Calculated properties

Q: What does r²SCAN+U give for Ba2LaMoO6 (#14)?
A: The vibrational free energy at 50 K is 48 meV/atom, the vibrational free energy at 100 K is 44 meV/atom, the vibrational free energy at 200 K is 29 meV/atom, the vibrational free energy at 298 K is 4 meV/atom, the vibrational free energy at 600 K is -111 meV/atom and the vibrational free energy at 1000 K is -320 meV/atom.

Q: What does r²SCAN give for Cs2K2TeO5 (#136)?
A: The vibrational free energy at 50 K is 46 meV/atom, the vibrational free energy at 100 K is 42 meV/atom, the vibrational free energy at 200 K is 23 meV/atom, the vibrational free energy at 298 K is -5 meV/atom, the vibrational free energy at 600 K is -130 meV/atom and the vibrational free energy at 1000 K is -352 meV/atom.

Q: What does r²SCAN+U give for Mn3VO8 (Cmc21)?
A: The vibrational free energy at 50 K is 80 meV/atom, the vibrational free energy at 100 K is 79 meV/atom, the vibrational free energy at 200 K is 74 meV/atom, the vibrational free energy at 298 K is 63 meV/atom, the vibrational free energy at 600 K is -3 meV/atom and the vibrational free energy at 1000 K is -146 meV/atom.

Q: What does r²SCAN give for SrPd(SeO3)2 (#15)?
A: The vibrational free energy at 50 K is 63 meV/atom, the vibrational free energy at 100 K is 60 meV/atom, the vibrational free energy at 200 K is 47 meV/atom, the vibrational free energy at 298 K is 26 meV/atom, the vibrational free energy at 600 K is -75 meV/atom and the vibrational free energy at 1000 K is -263 meV/atom.

Task: estimate the r²SCAN result for Mg3BiN (#221).
Answer: vibrational free energy at 50 K 44 meV/atom, vibrational free energy at 100 K 42 meV/atom, vibrational free energy at 200 K 28 meV/atom, vibrational free energy at 298 K 5 meV/atom, vibrational free energy at 600 K -107 meV/atom and vibrational free energy at 1000 K -313 meV/atom

Q: What does r²SCAN give for Ca2SnMoO6 (#14)?
A: The vibrational free energy at 50 K is 62 meV/atom, the vibrational free energy at 100 K is 61 meV/atom, the vibrational free energy at 200 K is 52 meV/atom, the vibrational free energy at 298 K is 36 meV/atom, the vibrational free energy at 600 K is -51 meV/atom and the vibrational free energy at 1000 K is -223 meV/atom.

Q: What does r²SCAN give for beta-Na2CuP2O7?
A: The vibrational free energy at 50 K is 85 meV/atom, the vibrational free energy at 100 K is 83 meV/atom, the vibrational free energy at 200 K is 74 meV/atom, the vibrational free energy at 298 K is 59 meV/atom, the vibrational free energy at 600 K is -21 meV/atom and the vibrational free energy at 1000 K is -180 meV/atom.

Task: estimate the r²SCAN+rVV10 result for AlSiAsSe (#156).
Answer: vibrational free energy at 50 K 44 meV/atom, vibrational free energy at 100 K 40 meV/atom, vibrational free energy at 200 K 25 meV/atom, vibrational free energy at 298 K 0.0 meV/atom, vibrational free energy at 600 K -116 meV/atom and vibrational free energy at 1000 K -328 meV/atom

Task: estimate the r²SCAN result for beta-LaB5O9.
Answer: vibrational free energy at 50 K 121 meV/atom, vibrational free energy at 100 K 120 meV/atom, vibrational free energy at 200 K 115 meV/atom, vibrational free energy at 298 K 105 meV/atom, vibrational free energy at 600 K 49 meV/atom and vibrational free energy at 1000 K -71 meV/atom

Q: What does r²SCAN give for CsLiSO3·2H2O (#8)?
A: The vibrational free energy at 50 K is 151 meV/atom, the vibrational free energy at 100 K is 148 meV/atom, the vibrational free energy at 200 K is 137 meV/atom, the vibrational free energy at 298 K is 120 meV/atom, the vibrational free energy at 600 K is 41 meV/atom and the vibrational free energy at 1000 K is -111 meV/atom.

Task: estimate the r²SCAN result for CsCrO3Cl (#62).
Answer: vibrational free energy at 50 K 57 meV/atom, vibrational free energy at 100 K 52 meV/atom, vibrational free energy at 200 K 31 meV/atom, vibrational free energy at 298 K 1 meV/atom, vibrational free energy at 600 K -126 meV/atom and vibrational free energy at 1000 K -350 meV/atom

Task: estimate the r²SCAN result for MgGeB2O6 (C2/c).
Answer: vibrational free energy at 50 K 105 meV/atom, vibrational free energy at 100 K 105 meV/atom, vibrational free energy at 200 K 101 meV/atom, vibrational free energy at 298 K 92 meV/atom, vibrational free energy at 600 K 38 meV/atom and vibrational free energy at 1000 K -84 meV/atom